{"compound": "BiIn2SbTe6", "system": "sheet", "method": "GGA-PBE", "remark": "doubtful", "valence band maximum below the vacuum level [eV]": 5.14}